Simulation summary

Crystal  System  Method  Remark  Result
amorphous In-Zn oxide (In:Zn = 5:1)  In atom (bonded to 5 O at 2.06 to 2.23 Å), defect-free, quenched sample 3  HSE06 on r2SCAN geometries  such values missed their lab check, which had only other elements; a learned potential made the glass  nuclear quadrupole interaction constant C_Q(¹¹⁵In) 301 MHz
amorphous In-Ga oxide (In:Ga = 1:2)  In atom (bonded to 5 O; to 6 O without the defect; 3.99 Å from the defect) at interstitial H (charge -1; as H on metal; nearest metals Ga at 1.6 Å, In at 1.9 Å, Ga at 2.9 Å, Ga at 3.3 Å and In at 3.6 Å)  LAK on r2SCAN geometries  such values missed their lab check, which had only other elements; a learned potential made the glass; usually not the lowest form at this charge  nuclear quadrupole interaction constant C_Q(¹¹⁵In) 160 MHz
amorphous In-Zn oxide (In:Zn = 2:1)  In atom (bonded to 6 O at 2.08 to 2.32 Å), defect-free, quenched sample 5  r2SCAN meta-GGA  such values missed their lab check, which had only other elements; a learned potential made the glass  nuclear quadrupole interaction constant C_Q(¹¹⁵In) -200 MHz; EFG tensor asymmetry 0.22
In-Ga-Zn oxide (amorphous, 3:2:1 metal atomic ratio)  In atom (with a share of the trapped electrons; neighbours O at 2.19, 2.20, 2.25, 2.33 and 2.50 Å; nearest metal In at 2.95 Å; 2.49 Å from the defect) at an O vacancy holding one H (charge -1; as H on metal; the missing O was bonded to 1 In, 1 Ga and 1 Zn; nearest metals In at 1.9 Å, Ga at 2.0 Å, Zn at 2.4 Å, In at 2.5 Å and Ga at 3.0 Å)  HSE06 on r2SCAN geometries  such values missed their lab check, which had only other elements; a learned potential made the glass; it may ionize in a larger cell; metals trap two of the electrons, and in HSE06 such forms are almost never as stable as charge +1; includes a lasting rearrangement of the glass  nuclear quadrupole interaction constant C_Q(¹¹⁵In) 175 MHz; EFG tensor asymmetry 0.73
In-Ga-Zn oxide (amorphous, 10:1:1 metal atomic ratio)  In atom (bonded to 5 O; 3.80 Å from the defect) at interstitial H (charge -1; as a hydroxyl; nearest metals Ga at 2.4 Å, In at 2.6 Å, In at 2.7 Å, In at 2.7 Å and In at 3.2 Å)  LAK on r2SCAN geometries  such values missed their lab check, which had only other elements; a learned potential made the glass; metals trap two of the electrons, and in HSE06 such forms are almost never as stable as charge +1; includes a lasting rearrangement of the glass; the sign means little, as η is near 1  nuclear quadrupole interaction constant C_Q(¹¹⁵In) 200 MHz
In-Ga-Zn oxide (amorphous, 1:1:4 metal atomic ratio)  In atom (bonded to 5 O; 2.90 Å from the defect) at interstitial H (charge -1; as H on metal; nearest metals Zn at 1.6 Å, Zn at 1.7 Å, In at 2.9 Å, In at 2.9 Å and Zn at 3.0 Å)  HSE06 on r2SCAN geometries  such values missed their lab check, which had only other elements; a learned potential made the glass; usually not the lowest form at this charge  nuclear quadrupole interaction constant C_Q(¹¹⁵In) 210 MHz
In-Ga-Zn oxide (amorphous, 1:1:2 metal atomic ratio)  In atom (bonded to 5 O; 2.74 Å from the defect) at an O vacancy (charge 0; the missing O was bonded to 1 In and 2 Zn; nearest metals Zn at 1.9 Å, Zn at 2.0 Å, Ga at 2.7 Å, In at 2.7 Å and Zn at 3.5 Å)  r2SCAN meta-GGA  such values missed their lab check, which had only other elements; a learned potential made the glass  nuclear quadrupole interaction constant C_Q(¹¹⁵In) 287 MHz; EFG tensor asymmetry 0.69
amorphous In-Ga-Zn oxide (In:Ga:Zn = 5:1:6)  In atom (bonded to 6 O; 3.03 Å from the defect) at an O vacancy with one H 3.7 Å away (charge -1; as H on metal; the missing O was bonded to 2 In and 2 Zn; the metals nearest to the vacant site are Zn at 1.8 Å, In at 2.0 Å, Zn at 2.3 Å, In at 2.7 Å and In at 3.4 Å)  r2SCAN meta-GGA  such values missed their lab check, which had only other elements; a learned potential made the glass; it may ionize in a larger cell; metals trap two of the electrons, and in HSE06 such forms are almost never as stable as charge +1  nuclear quadrupole interaction constant C_Q(¹¹⁵In) 173 MHz; EFG tensor asymmetry 0.57
In-Ga-Zn oxide (amorphous, 1:3:2 metal atomic ratio)  In atom (bonded to 5 O; 2.51 Å from the defect) at an O vacancy (charge +2; the missing O was bonded to 1 In and 2 Ga; nearest metals Ga at 2.4 Å, In at 2.5 Å, Ga at 2.5 Å, Zn at 2.9 Å and Zn at 3.3 Å)  r2SCAN meta-GGA  such values missed their lab check, which had only other elements; a learned potential made the glass  nuclear quadrupole interaction constant C_Q(¹¹⁵In) 265 MHz; EFG tensor asymmetry 0.58
In2O3 in the amorphous state  In atom (bonded to 5 O at 2.07 to 2.20 Å) (the lower in coupling of 2 such), defect-free, quenched sample 6  r2SCAN meta-GGA  such values missed their lab check, which had only other elements; a learned potential made the glass  nuclear quadrupole interaction constant C_Q(¹¹⁵In) -222 MHz; EFG tensor asymmetry 0.83
In-Ga-Zn oxide (amorphous, 2:3:1 metal atomic ratio)  In atom (bonded to 6 O at 2.03 to 2.26 Å), defect-free, quenched sample 5  r2SCAN meta-GGA  such values missed their lab check, which had only other elements; a learned potential made the glass  nuclear quadrupole interaction constant C_Q(¹¹⁵In) -220 MHz; EFG tensor asymmetry 0.81
amorphous In-Ga oxide (In:Ga = 1:1)  In atom (bonded to 5 O at 2.07 to 2.21 Å), defect-free, quenched sample 7  HSE06 on r2SCAN geometries  such values missed their lab check, which had only other elements; a learned potential made the glass  nuclear quadrupole interaction constant C_Q(¹¹⁵In) 187 MHz
amorphous In-Zn oxide (In:Zn = 1:2)  In atom (bonded to 5 O; 3.26 Å from the defect) at an O vacancy (charge +2; the missing O was bonded to 1 In and 3 Zn; nearest metals Zn at 1.6 Å, Zn at 2.2 Å, Zn at 2.2 Å, In at 3.2 Å and In at 3.3 Å)  LAK on r2SCAN geometries  such values missed their lab check, which had only other elements; a learned potential made the glass; includes a lasting rearrangement of the glass  nuclear quadrupole interaction constant C_Q(¹¹⁵In) 303 MHz
amorphous In-Ga-Zn oxide (In:Ga:Zn = 5:1:3)  In atom (bonded to 5 O; 2.53 Å from the defect) at interstitial H (charge -1; as a hydroxyl; nearest metals In at 2.5 Å, In at 2.6 Å, In at 2.6 Å, Ga at 2.7 Å and Zn at 3.0 Å)  LAK on r2SCAN geometries  such values missed their lab check, which had only other elements; a learned potential made the glass; it may ionize in a larger cell; metals trap two of the electrons, and in HSE06 such forms are almost never as stable as charge +1  nuclear quadrupole interaction constant C_Q(¹¹⁵In) -250 MHz
In-Ga-Zn oxide (amorphous, 3:1:2 metal atomic ratio)  In atom (bonded to 5 O; to 6 O without the defect; 2.10 Å from the defect) at an O vacancy with one H 3.3 Å away (charge -1; as H on metal; the missing O was bonded to 3 In and 1 Zn; the metals nearest to the vacant site are In at 1.7 Å, In at 2.1 Å, In at 2.5 Å, In at 2.7 Å and Zn at 3.7 Å)  r2SCAN meta-GGA  such values missed their lab check, which had only other elements; a learned potential made the glass; it may ionize in a larger cell; metals trap two of the electrons, and in HSE06 such forms are almost never as stable as charge +1; the sign means little, as η is near 1  nuclear quadrupole interaction constant C_Q(¹¹⁵In) 205 MHz; EFG tensor asymmetry 0.90
amorphous In-Ga-Zn oxide (In:Ga:Zn = 3:1:1)  In atom (bonded to 6 O; 4.00 Å from the defect) at an O vacancy holding one H (charge -1; as H on metal; the missing O was bonded to 2 In, 1 Ga and 1 Zn; nearest metals Zn at 2.0 Å, Ga at 2.1 Å, In at 2.3 Å, In at 2.5 Å and In at 3.2 Å)  HSE06 on r2SCAN geometries  such values missed their lab check, which had only other elements; a learned potential made the glass; it may ionize in a larger cell; metals trap two of the electrons, and in HSE06 such forms are almost never as stable as charge +1; the sign means little, as η is near 1  nuclear quadrupole interaction constant C_Q(¹¹⁵In) -292 MHz
amorphous oxide of In and Zn in the atomic ratio 1:3  In atom (bonded to 4 O; to 5 O without the defect; 2.60 Å from the defect) at an O vacancy (charge +2; the missing O was bonded to 1 In and 3 Zn; nearest metals Zn at 2.2 Å, Zn at 2.2 Å, In at 2.6 Å, Zn at 2.6 Å and Zn at 3.5 Å)  LAK on r2SCAN geometries  such values missed their lab check, which had only other elements; a learned potential made the glass  nuclear quadrupole interaction constant C_Q(¹¹⁵In) -288 MHz
amorphous In-Ga oxide (In:Ga = 3:1)  In atom (bonded to 6 O at 2.10 to 2.27 Å), defect-free, quenched sample 5  HSE06 on r2SCAN geometries  such values missed their lab check, which had only other elements; a learned potential made the glass  nuclear quadrupole interaction constant C_Q(¹¹⁵In) 212 MHz
amorphous oxide of In and Ga in the atomic ratio 2:1  In atom (bonded to 6 O; to 5 O without the defect; 3.18 Å from the defect) at an O vacancy (charge +2; the missing O was bonded to 4 In; nearest metals In at 2.1 Å, In at 2.2 Å, In at 2.4 Å, In at 2.7 Å and In at 3.2 Å)  r2SCAN meta-GGA  such values missed their lab check, which had only other elements; a learned potential made the glass  nuclear quadrupole interaction constant C_Q(¹¹⁵In) -169 MHz; EFG tensor asymmetry 0.62
amorphous oxide of In and Zn in the atomic ratio 1:5  In atom (bonded to 6 O; to 5 O without the defect; 3.38 Å from the defect) at an O vacancy (charge 0; the missing O was bonded to 1 In and 3 Zn; nearest metals Zn at 1.3 Å, Zn at 1.5 Å, Zn at 2.1 Å, In at 2.6 Å and In at 3.4 Å)  r2SCAN meta-GGA  such values missed their lab check, which had only other elements; a learned potential made the glass; includes a lasting rearrangement of the glass  nuclear quadrupole interaction constant C_Q(¹¹⁵In) -111 MHz; EFG tensor asymmetry 0.81
amorphous oxide of In and Zn in the atomic ratio 1:1  In atom (bonded to 5 O; 2.47 Å from the defect) at an O vacancy holding two H (charge +2; as one H on metal and a hydroxyl; the missing O was bonded to 2 In and 2 Zn; nearest metals Zn at 1.9 Å, In at 2.1 Å, Zn at 2.6 Å, In at 3.0 Å and In at 3.6 Å)  HSE06 on r2SCAN geometries  such values missed their lab check, which had only other elements; a learned potential made the glass  nuclear quadrupole interaction constant C_Q(¹¹⁵In) -154 MHz
In-Ga-Zn oxide (amorphous, 2:1:3 metal atomic ratio)  In atom (bonded to 6 O at 2.10 to 2.44 Å), defect-free, quenched sample 7  r2SCAN meta-GGA  such values missed their lab check, which had only other elements; a learned potential made the glass  nuclear quadrupole interaction constant C_Q(¹¹⁵In) 186 MHz; EFG tensor asymmetry 0.61
amorphous In-Ga-Zn oxide (In:Ga:Zn = 1:3:6)  In atom (bonded to 5 O; to 6 O without the defect; 2.45 Å from the defect) at an O vacancy (charge 0; the missing O was bonded to 3 In and 1 Zn; nearest metals In at 2.0 Å, Zn at 2.4 Å, In at 2.5 Å, In at 2.5 Å and In at 3.0 Å)  HSE06 on r2SCAN geometries  such values missed their lab check, which had only other elements; a learned potential made the glass; it may ionize in a larger cell  nuclear quadrupole interaction constant C_Q(¹¹⁵In) -206 MHz
amorphous In-Ga-Zn oxide (In:Ga:Zn = 4:1:1)  In atom (bonded to 5 O; to 6 O without the defect; 2.51 Å from the defect) at an O vacancy holding one H (charge +1; as H on metal; the missing O was bonded to 3 In; nearest metals In at 2.1 Å, In at 2.3 Å, In at 2.5 Å, In at 3.1 Å and In at 3.2 Å)  LAK on r2SCAN geometries  such values missed their lab check, which had only other elements; a learned potential made the glass  nuclear quadrupole interaction constant C_Q(¹¹⁵In) 101 MHz
amorphous InGaZnO4 of low density (5.53 g/cm³)  In atom (bonded to 6 O; 3.21 Å from the defect) at an O vacancy with one H 2.2 Å away (charge -1; as H on metal; the missing O was bonded to 2 In and 1 Ga; the metals nearest to the vacant site are In at 1.4 Å, In at 1.9 Å, Ga at 2.9 Å, Zn at 3.0 Å and Ga at 3.1 Å)  r2SCAN meta-GGA  such values missed their lab check, which had only other elements; a learned potential made the glass; it may ionize in a larger cell; metals trap two of the electrons, and in HSE06 such forms are almost never as stable as charge +1  nuclear quadrupole interaction constant C_Q(¹¹⁵In) 265 MHz; EFG tensor asymmetry 0.74